Calculated properties

Compound & Symmetry & Case & Theory & Result \\
\hline
HfO(ClO$_2$)$_2$ & C2, no. 5 & spin-unpolarized & r2SCAN & crystallographic density D$_x$ 4.02 g cm⁻³; cohesive energy (E$_{coh}$) 4.01 eV atom⁻¹ \\
HfCu$_2$P$_2$ & P$\bar{3}$m1, no. 164 & - & r2SCAN & crystallographic density D$_x$ 8.03 g cm⁻³; cohesive energy (E$_{coh}$) 4.90 eV atom⁻¹; electronic DOS g(E$_F$) 0.102 per eV per atom \\
LaCdTl & P$\bar{6}$2m, no. 189 & - & r2SCAN & crystallographic density D$_x$ 8.91 g cm⁻³; energy above the convex hull of competing phases 35 meV per atom; cohesive energy (E$_{coh}$) 2.85 eV atom⁻¹; electronic DOS g(E$_F$) 0.10 per eV per atom \\
Mg$_2$TeI$_2$ & R$\bar{3}$m, no. 166 & - & r2SCAN+rVV10 & crystallographic density D$_x$ 4.61 g cm⁻³; cohesive energy (E$_{coh}$) 2.94 eV atom⁻¹ \\